Simulation summary

formula & symmetry & system & functional & remark & result & experiment \\
\hline
CdZnTe2 & P3m1 & - & PBE+D3 & - & elastic constant C33 83.04 GPa; elastic constant C44 13.17 GPa & - \\
CuPt-ordered In₀.₅Ga₀.₅Sb & - & at 2 GPa & PBE & without LO-TO splitting & highest zone-center phonon 214 cm⁻¹ & - \\
CdPbS₂ & P3m1 & using the PbZnS₂ cell parameters & rev-vdW-DF2 & - & mean distance to the nearest neighbour 2.618 Å; mean distance from the Cd site to its first shell of neighbours 2.553 Å & - \\
cubic perovskite TiBaO₃ & - & - & GW (G₀W₀@LDA) & - & calculated band gap 3.03 eV & band gap 3.41 eV (thermal gap from high-temperature equilibrium conductivity (above 600 C), conductivity minimum vs PO2) \\